Relaxed structures from a DFT study of the reaction O-H* + O-WCl4* → (O)2WCl3* + HCl (later ligand exchange; following O-H* + WCl5 → O-WCl4* + HCl; the grafted W is bonded to one O of the surface) on hydroxylated α-Al2O3(0001), with 15.3 bridging OH per nm²

They can include metastable forms and reference structures, such as a clean host or a free molecule. Learned potentials proposed many of the starting structures, and made any amorphous part.

A slab (Al49Cl3H19O84W, net moment 1 μB), relaxed in r2SCAN+rVV10 with the first 35 atoms held:
156
Lattice="12.5758 0 0 -6.2879 10.891 0 0 0 22.5" pbc="T T F"
Al 0.001 0 6
Al 8.085 1.556 6
Al 3.594 3.112 6
Al -0.897 4.668 6
Al 7.187 6.224 6
Al 2.696 7.78 6
Al -1.796 9.335 6
O 11.002 0.59 6.137
O 1.299 1.069 6.137
O 3.871 1.453 6.137
O 6.511 2.146 6.137
O 9.383 2.625 6.137
O -0.621 3.009 6.137
O 2.019 3.702 6.137
O 4.892 4.181 6.137
O 7.464 4.565 6.137
O -2.472 5.258 6.137
O 0.401 5.737 6.137
O 2.972 6.121 6.137
O 5.612 6.814 6.137
O -4.091 7.293 6.137
O -1.519 7.677 6.137
O 1.121 8.369 6.137
O 3.994 8.848 6.137
O 6.565 9.233 6.137
O -3.37 9.925 6.137
O -0.498 10.404 6.137
O 2.074 10.789 6.137
Al 5.391 1.038 7.002
Al 0.899 2.594 7.002
Al 8.984 4.149 7.002
Al 4.492 5.705 7.002
Al 0.001 7.261 7.002
Al -4.49 8.817 7.002
Al 3.594 10.373 7.002
Al 2.696 0.521 7.281
Al 10.781 2.073 7.281
Al 6.288 3.631 7.284
Al 1.8 5.186 7.281
Al -2.697 6.742 7.279
Al 5.39 8.298 7.28
Al 0.899 9.855 7.28
O 4.282 0.064 8.281
O 6.789 0.557 8.284
O 9.601 0.937 8.274
O -0.214 1.623 8.279
O 2.299 2.114 8.275
O 5.108 2.488 8.278
O 7.869 3.18 8.285
O 10.379 3.677 8.284
O 0.616 4.048 8.276
O 3.378 4.734 8.282
O 5.892 5.225 8.277
O 8.701 5.6 8.285
O -1.118 6.287 8.283
O 1.396 6.78 8.28
O 4.204 7.152 8.278
O 6.967 7.846 8.275
O -3.091 8.334 8.276
O -0.289 8.709 8.279
O 2.478 9.4 8.277
O 4.994 9.897 8.275
O -4.775 10.268 8.276
Al -0.893 4.664 9.138
Al 7.179 6.224 9.147
Al 2.698 7.779 9.147
Al -1.802 9.333 9.144
Al 0.004 0.003 9.155
Al 8.092 1.56 9.155
Al 3.596 3.109 9.158
Al 5.389 1.038 9.617
Al 0.905 2.59 9.614
Al 8.979 4.153 9.622
Al 4.482 5.701 9.62
Al -0.003 7.256 9.607
Al -4.5 8.828 9.607
Al 3.607 10.371 9.605
O 8.374 0.137 10.437
O -0.635 3.228 10.444
O 8.283 7.187 10.445
O 3.814 8.731 10.446
O -3.174 9.816 10.443
O 11.188 0.479 10.464
O 1.117 0.961 10.464
O 3.874 1.673 10.462
O 6.696 2.029 10.476
O 9.197 2.528 10.477
O 2.208 3.591 10.456
O 4.711 4.073 10.465
O 7.467 4.789 10.479
O -2.292 5.163 10.51
O 0.197 5.636 10.477
O 2.951 6.343 10.476
O 5.789 6.698 10.465
O -1.517 7.879 10.478
O 1.292 8.26 10.456
O 6.562 9.457 10.461
O -0.671 10.269 10.479
Al 0.947 9.873 11.319
Al 2.708 0.516 11.396
Al 10.774 2.065 11.397
Al 6.286 3.626 11.408
Al 1.795 5.182 11.42
Al -2.739 6.77 11.356
Al 5.391 8.298 11.402
Al 12.562 0.02 11.73
Al 8.051 1.567 11.743
Al 3.57 3.141 11.731
Al -0.885 4.645 11.687
Al 7.152 6.236 11.717
Al 2.693 7.78 11.717
Al -1.813 9.347 11.716
O 0.642 4.195 12.522
O -2.956 8.221 12.538
O 2.275 9.332 12.521
O 6.912 0.386 12.567
O 9.599 1.104 12.568
O -0.424 1.546 12.615
O 2.448 1.995 12.595
O 5.109 2.658 12.573
O 7.649 3.081 12.644
O -2.023 3.575 12.629
O 3.155 4.666 12.609
O 6.041 5.112 12.61
O 8.707 5.822 12.626
O 1.501 6.725 12.64
O 4.215 7.326 12.567
O 6.77 7.766 12.612
H 7.51 8.397 12.62
O 5.134 9.785 12.595
H 3.018 9.949 12.626
O -4.759 10.43 12.56
O -2.206 10.854 12.612
H 4.833 0.577 12.671
H 0.329 2.161 12.651
H 8.408 3.683 12.709
H 3.883 5.303 12.691
O -1.252 6.192 12.731
O -0.298 8.769 12.691
H 7.171 0.068 13.437
H 9.766 1.294 13.491
H 2.768 1.757 13.468
H 5.27 2.879 13.49
H -1.623 3.276 13.452
H 0.786 4.415 13.454
H 6.383 4.857 13.469
H -1.802 5.853 13.453
H 8.679 6.284 13.47
H 4.302 7.517 13.502
H -2.748 8.147 13.489
H 5.448 9.521 13.463
H -4.569 10.62 13.479
W 0.186 7.434 13.825
Cl 0.175 5.446 15.205
Cl -1.706 8.075 15.262
Cl 1.653 8.399 15.297

A slab (Al49Cl3H19O84W, net moment 1 μB), relaxed in r2SCAN+rVV10 with the first 35 atoms held:
156
Lattice="12.5758 0 0 -6.2879 10.891 0 0 0 22.5" pbc="T T F"
Al 0.001 0 6
Al 8.085 1.556 6
Al 3.594 3.112 6
Al -0.897 4.668 6
Al 7.187 6.224 6
Al 2.696 7.78 6
Al -1.796 9.335 6
O 11.002 0.59 6.137
O 1.299 1.069 6.137
O 3.871 1.453 6.137
O 6.511 2.146 6.137
O 9.383 2.625 6.137
O -0.621 3.009 6.137
O 2.019 3.702 6.137
O 4.892 4.181 6.137
O 7.464 4.565 6.137
O -2.472 5.258 6.137
O 0.401 5.737 6.137
O 2.972 6.121 6.137
O 5.612 6.814 6.137
O -4.091 7.293 6.137
O -1.519 7.677 6.137
O 1.121 8.369 6.137
O 3.994 8.848 6.137
O 6.565 9.233 6.137
O -3.37 9.925 6.137
O -0.498 10.404 6.137
O 2.074 10.789 6.137
Al 5.391 1.038 7.002
Al 0.899 2.594 7.002
Al 8.984 4.149 7.002
Al 4.492 5.705 7.002
Al 0.001 7.261 7.002
Al -4.49 8.817 7.002
Al 3.594 10.373 7.002
Al 2.695 0.516 7.279
Al 10.778 2.074 7.282
Al 6.293 3.631 7.281
Al 1.796 5.188 7.276
Al -2.695 6.744 7.281
Al 5.392 8.299 7.283
Al 0.899 9.857 7.281
O 4.278 0.068 8.28
O 6.79 0.561 8.281
O 9.598 0.934 8.28
O -0.217 1.621 8.283
O 2.297 2.111 8.27
O 5.112 2.491 8.277
O 7.871 3.177 8.283
O 10.384 3.666 8.278
O 0.614 4.047 8.283
O 3.377 4.732 8.282
O 5.89 5.224 8.28
O 8.7 5.598 8.278
O -1.113 6.291 8.278
O 1.402 6.787 8.279
O 4.205 7.153 8.282
O 6.97 7.843 8.277
O -3.093 8.34 8.274
O -0.282 8.716 8.281
O 2.475 9.404 8.282
O 4.99 9.894 8.279
O -4.777 10.267 8.275
Al 3.602 3.099 9.132
Al 8.09 1.557 9.161
Al -0.91 4.666 9.153
Al 7.191 6.223 9.155
Al 2.697 7.792 9.151
Al -1.804 9.34 9.155
Al 6.288 10.882 9.159
Al 5.398 1.034 9.619
Al 0.885 2.568 9.6
Al 8.981 4.149 9.622
Al 4.506 5.708 9.604
Al -0.012 7.29 9.6
Al -4.496 8.818 9.614
Al 3.595 10.38 9.622
O 2.214 3.576 10.431
O 0.217 5.657 10.448
O 8.362 0.126 10.468
O 11.188 0.486 10.473
O 1.113 0.953 10.456
O 3.871 1.674 10.456
O 6.696 2.039 10.475
O 9.208 2.526 10.478
O -0.594 3.248 10.485
O 4.693 4.08 10.482
O 7.457 4.787 10.466
O -2.276 5.14 10.462
O 2.957 6.335 10.463
O 5.799 6.702 10.458
O 8.298 7.183 10.456
O -1.527 7.909 10.452
O 1.307 8.245 10.488
O 3.805 8.736 10.459
O 6.561 9.454 10.463
O -3.186 9.815 10.462
O -0.678 10.296 10.471
Al 1.782 5.149 11.19
Al 2.692 0.508 11.401
Al 10.796 2.088 11.418
Al 6.296 3.631 11.412
Al -2.702 6.74 11.377
Al 5.399 8.296 11.406
Al 0.905 9.859 11.403
Al 12.552 0.015 11.735
Al 8.073 1.581 11.737
Al 3.586 3.1 11.699
Al 7.164 6.245 11.729
Al 2.693 7.814 11.737
Al -1.816 9.356 11.729
Al -0.885 4.708 11.751
O 2.408 2.026 12.533
O 4.231 7.314 12.527
O 6.935 0.448 12.608
O 9.614 1.123 12.582
O -0.407 1.543 12.629
O 5.099 2.672 12.58
O 7.658 3.103 12.632
O -1.989 3.578 12.634
O 0.704 4.389 12.624
O 3.182 4.704 12.61
O 6.012 5.124 12.594
H 3.957 5.312 12.608
O 8.705 5.758 12.556
O -1.335 6.247 12.572
H -0.657 6.937 12.64
O 6.771 7.766 12.618
O -2.96 8.23 12.59
O -0.271 8.855 12.569
O 2.27 9.325 12.62
O 5.125 9.78 12.596
O -4.768 10.441 12.569
O -2.226 10.875 12.62
H 4.805 0.607 12.673
H 0.368 2.126 12.67
H 8.396 3.734 12.67
H 7.525 8.378 12.653
H 3.028 9.932 12.677
O 1.649 6.684 12.776
H 7.275 0.184 13.466
H 9.778 1.348 13.498
H 2.567 1.918 13.475
H 5.236 2.857 13.509
H -1.629 3.337 13.493
H 6.301 4.898 13.481
H 8.902 5.957 13.471
H 4.307 7.382 13.486
H -2.638 7.967 13.455
H -0.091 9.049 13.491
H 5.417 9.502 13.467
H -4.582 10.644 13.486
W 1.661 5.357 14.022
Cl 2.345 3.45 15.227
Cl -0.103 5.78 15.413
Cl 3.135 6.68 15.371
